Simulation summary

* CdMg2ZnS4 (P3m1), P3m1 ordered phase, 30% dissimilar pairs: SCAN+rVV10 (remark: doubtful: it includes the strain energy of another functional's geometry) total energy with respect to the P3m1 configuration with 20% unlike-atom pairs 0.134 meV atom⁻¹
* UPt4Sn (F-43m): PBEsol (remark: without LO-TO splitting) ω_max(Γ) 251 cm⁻¹